Crystal  System  Method  Remark  Electron affinity (EA) [eV]
boron arsenide (BAs)  sheet  HSEsol  -  4.06
GeSb2Te4  sheet  PW91  doubtful  4.23
Mg2SiSe6S  sheet, +1.5% biaxial strain in its plane  DFT-HSE06  doubtful: the cells may differ in a second way, such as a distortion that only some of them made, so their differences needn't come from the stated change  4.92
In3GaTe4 (indium gallium telluride)  sheet, biaxial strain ε∥ = +3%  PBEsol+D3  -  4.57
SnS2  sheet  HSEsol  -  5.14
ClINi  sheet  WC  doubtful  4.75
CdBiS2Cl  sheet  WC  -  4.63
CrFeBr6 (chromium iron bromide)  sheet  DFT-PBE  not the ground state  6.08
WMoS4 (tungsten molybdenum sulfide)  sheet, biaxial strain ε∥ = -1.5%  HSE06@PBE  -  3.54
MoSSe  sheet  DFT-HSE06  doubtful  3.66
Ti3SeS5  sheet, on the lattice of Hf3SeS5  DFT-PBEsol  doubtful  5.64
MoSeTe3W  sheet  WC  doubtful  3.79